DFT results

Compound	Space group	System	Method	Calculated band gap [eV]
CdB2O4	Cccm	-0.8% uniaxial strain along [100]	PBEsol0+SOC	5.54